Simulation summary

Within r2SCAN+rVV10, the band of the rock of GeH3 bonded to Sn (2 modes per cell) at the reacting site after the step Ge2H6(g) → GeH3* + GeH3* (at the two atoms of one dimer (bare Si and bare Sn)) on Si (001) (2×1 phase, H-capped elsewhere) (A_cell = 2.4 nm²) (remark: the product may have lower forms) is found to have an intensity-weighted mean harmonic frequency of 430 cm-1 and a harmonic frequency of the deuterated isotopologue (D replacing H) of 312 cm-1.

Within r2SCAN ΔSCF on r2SCAN+rVV10 geometries, an O atom (in HORu; bonded to H and Ru; accepting an H bond from O) of the adsorbed product of the step O-Ru(C5H5)* + H2O + H2O → O-Ru(OH)* + CpH + H2O (earlier: RuCp2 binds at O-H and loses Cp as CpH) on hydroxylated α-cristobalite SiO2(101) (single silanols, 4.9 OH/nm²) (surface concentration Γ = 0.61 nm⁻²) (remark: not checked against measurements; the product may have lower forms) is found to have an O 1s BE shift from O with 2 bonded H neighbors in H2O vapor of -2.92 eV, an initial-state O 1s chemical shift referenced to O bonded to 2 H atoms in the free H2O molecule of -0.02 eV and a final-state relaxation contribution to the O 1s chemical shift from oxygen bonded to 2 hydrogen atoms in the free H2O molecule of -2.90 eV.

Within HSE06, Ge on Al's site next to interstitial N in wurtzite AlN [P63mc] (charge +1, spin 1/2, about Cs symmetry, nucleus: N with 1 Ge at 1.84 Å and 3 Al at 1.89 to 1.94 Å, 2.82 Å from the atom with the most spin, mean of 2 alike) is found to have a nitrogen-14 hyperfine interaction tensor eigenvalue closest to zero of 1.84 MHz, a nitrogen-14 hyperfine interaction tensor eigenvalue with the middle absolute value of 1.87 MHz, a ¹⁴N hyperfine A-tensor eigenvalue with the largest absolute value of 4.56 MHz and a core spin-polarisation contribution to the ¹⁴N Fermi contact term of -0.70 MHz.

Within rev-vdW-DF2, an ordered monolayer of the amine C10H6F17N (R-NH2 → RNH2*, R = 1H,1H,2H,2H-perfluorodecyl) on bare rutile SnO2(110) (remark: not checked against measurements; sensitive to the slab's thickness; a small difference, which magnifies errors) is found to have a reaction energy per additional molecule as coverage goes from 1.86 to 2.33 nm⁻² (negative if favourable) of -2.7 eV and a reaction energy per additional molecule as coverage goes from 2.33 to 3.11 nm⁻² (negative if favourable) of -1.7 eV.

The reaction Si-O + H2S → Si-SH + H-O of one molecule with one Si-O bond in phosphosilicate glass (P/Si molar ratio 0.125, simulated as Si32P4O74) (minimum over the sampled bonds of this type) was studied in rev-vdW-DF2 on r2SCAN+rVV10 geometries (remark: the same calculation in r2SCAN+rVV10 missed its lab check on reaction energies; the glass is a bond-switching model), where its ΔE_r with respect to the isolated gas molecule and the empty glass host (exothermic if < 0) equals 0.11 eV.

Within HSE06//r2SCAN+rVV10, the reaction HBr(g) → HBr(surface, split or whole) on initially bare β-Si3N4(10-10), after adsorbing 0.8 HBr per nm² (1.32 nm² cell) (remark: not checked against measurements; a rebuilt layer, which a real surface needn't reach) is found to have an average reaction energy from zero to this coverage of -4.05 eV.

Within HSE06 on r2SCAN geometries, a Ga atom (bonded to 4 O at 1.81 to 1.90 Å) in Ga-Zn-O in the amorphous phase (Ga:Zn at. ratio 5:1) (pristine, quenched model 4) (remark: such values missed their lab check; a learned potential made the glass) is found to have a ⁷¹Ga quadrupole coupling C_Q (eQV_zz/h) of -19.9 MHz.

the aqueous cleavage of the Si-B bond of SiF3-BH3⁻ (a cluster model of boron-doped silicon) by F⁻ (3 added explicit waters, c(etchant) = 1 mol/L, along the associative path) was studied in PBE0-D3(BJ)/SMD//B3LYP-D4 (remark: this method missed its lab check; the change with temperature is unreliable; continuum solvation is poor at so high a charge), where its log10 of the pseudo-first-order Eyring rate constant per bond in s⁻¹ at 80 °C and 1 mol/L etchant equals -8.8.

The [1-12] step on the (110) surface of iridium [Fm-3m] (unreconstructed monolayer-high step modeled by a (11 9 -1) vicinal slab with 11.1 Å terraces, at the Ir site having 10 neighbors within a radius of 3.25 Å) was studied in PBEsol, where its outward relaxation perpendicular to the vicinal surface relative to the bulk-terminated position equals 0.02 Å, its mean bond strain with respect to the bulk crystal equals -0.5 % and its centroid of the occupied d-projected DOS with respect to E_F equals -3.41 eV.

Within r2SCAN, a near-interface interstitial H atom in the Al2O3-on-In0.5Ga0.5As(110) stack (0.3 Å into the amorphous Al2O3 from interface 2, the lower (110) face of In0.5Ga0.5As against Al2O3, bonded to 1 As at charge +1, bonded to 1 As at charge -1) (remark: one site in one model; one charge is only metastable; the glass itself may hold the carrier; includes a wider rearrangement of the stack; the same calculation in HSE06 missed its lab check) is found to have a Fermi level position above the In0.5Ga0.5As VBM where the stable charge state changes between 0 and -1 of 0.77 eV.

An O atom (bonded to C, and to Ge of the surface) of intact adsorbed EtCOOH on bare Ge(100) in the p(2×2) buckled-dimer reconstruction (surface concentration Γ = 0.78 nm⁻²) was studied in HSE06 ΔSCF on r2SCAN+rVV10 geometries (remark: less sure, as electrons probably drifted into a level that the hole pulls down), where its binding energy E_b of the oxygen 1s level with respect to the vacuum level of the surface without adsorbates (calibrated to one measured line) equals 537.86 eV.

Within r2SCAN+rVV10, the band of the bend of OH bonded to three Mg (the 2nd highest in wavenumber of 4 such; one mode per cell) at the reacting site after the step O-H* + Hf(NMe2)4 → O-Hf(NMe2)3* + HNMe2 on hydroxylated MgO(111), with 13.1 bridging OH per nm² (0.9 nm² cell) (remark: such values missed their lab check in r2SCAN+rVV10; the product may have lower forms) is found to have a harmonic vibrational wavenumber ν̃ of 852 cm-1 and a harmonic frequency of the deuterated isotopologue (D replacing H) of 625 cm-1.

S on O's site in α-Al2O3 [R-3c] (charge +1, spin 1/2, about C2 symmetry) was studied in r2SCAN on HSE06 geometries (remark: this charge is never the stable one), where its net unpaired spin on all aluminum atoms combined equals 0.03 electrons, its net unpaired spin on all oxygen atoms combined equals 0.37 electrons and its net unpaired spin on all sulfur atoms combined equals 0.60 electrons.

A C atom (bonded to 3 H and Si; one of 3 alike) of intact adsorbed SiMe3(NMe2) on clean (0001) surface of hexagonal La2O3 (surface concentration Γ = 0.83 nm⁻²) was studied in PBEsol ΔSCF on r2SCAN+rVV10 geometries (remark: its lab check passed, but had no case like this; a little less sure, as it converged slowly), where its binding energy E_b of the carbon 1s level with respect to the vacuum level of the surface without adsorbates (calibrated to one measured line) equals 288.95 eV.

a wurtzite-phase Al0.86B0.14N (0001) layer between two grounded Si-terminated CoSi2 (111) contacts (8 cation monolayers, zigzag cation ordering, C1 (fluorite) CoSi2 electrodes strained to the film's in-plane lattice, abrupt single-domain) was studied in r2SCAN+rVV10 (remark: not checked against measurements), where its minor principal strain imposed on the electrode to fit the film (positive in tension) equals 6.8 % and its upper principal value of the electrode's lattice-mismatch strain when fitted to the film (positive if stretched) equals 7.1 %.

Within HSE06 on r2SCAN+rVV10 geometries, the 12-cation-layer unsupported (110) slab of anatase TiO2 (space group I41/amd) (HF coverage of 1 per 25 Å² on each side) (remark: not checked against measurements; sensitive to the arrangement of H; the k-mesh can miss a band edge) is found to have an electron affinity E_vac − E_C (bulk E_C, avg. of both faces) of 6.38 eV.